{"formula": "Mg15Zn4O19", "sg": "C2/m", "xc": "HSE06", "calculated bandgap energy [eV]": 4.9}
{"formula": "BiSnI5", "sg": "C2/m", "xc": "r2SCAN", "ion-clamped dielectric constant (r²SCAN)": 6.16}
{"formula": "tetragonal HgIn2SnS6", "sg": "I41/amd, #141", "xc": "r²SCAN+rVV10", "D_calc [g/cm³]": 5.20, "signed distance to the hull of all other phases (positive above) [meV atom⁻¹]": 24, "energy of cohesion [eV per atom]": 3.38}
{"formula": "rhombohedral SiC", "sg": "R3m, #160", "xc": "r2SCAN", "ΔH_f [eV per atom]": -0.3, "lab value": "SiC (β, cubic, F-43m): formation enthalpy = -65.3 kJ/mol (298 K)"}
{"formula": "SrPtGe2Si2O10", "sg": "P-421c", "case": "(001) surface", "xc": "r2SCAN", "surface energy σ [J m-2]": 0.7}
{"formula": "cubic Ir2TiGe", "sg": "Fm-3m, #225", "xc": "r2SCAN", "ΔH_f [eV per atom]": -0.5}
{"formula": "tetragonal TaNb2Bi", "sg": "P4/nmm, #129", "xc": "r2SCAN", "shear elastic modulus [GPa]": 22, "E [GPa]": 60}
{"formula": "orthorhombic BaSi6ON8", "sg": "Imm2, #44", "case": "Cl_i defect", "xc": "r²SCAN, against HSE06's band edges", "acceptor ionisation energy (E_A − E_V) [eV]": 2.80, "trap depth of the deepest defect level, relative to the nearest band edge [eV]": 2.80}